Ca at the Σ7 (321)[-111] symmetric tilt grain boundary in bcc Mo, optimal segregation site, A = 0.93 nm² per solute atom by r2SCAN => r_min(Ca–Mo) measured from the solute 2.84 angstrom, q_Bader of the Ca solute 1.18 e, site volume of the Ca solute from Voronoi tessellation 20.4 Å³